Task: estimate the PET-OMat-S (machine-learned potential) result for the iron copper sulfide FeCu4S4 in I-42m (at 4.5 GPa).
Answer: lowest zone-centre optic mode frequency (negative when imaginary) 75.61 cm-1

Q: What does HSE12+SOC give for NiAl2 intermetallic in Fm-3m?
A: The lowest zone-centre optic mode frequency (negative when imaginary) is 271.8 cm-1.

Q: What does r2SCAN+rVV10 give for the indium zirconium fluoride In2ZrF6 in P-3m1 (-3.6% biaxial strain in the (0001) plane)?
A: The lowest zone-centre optic mode frequency (negative when imaginary) is -31.76 cm-1.

Task: estimate the r2SCAN result for KAgGeCl6 in F-43m.
Answer: lowest zone-centre optic mode frequency (negative when imaginary) -93.17 cm-1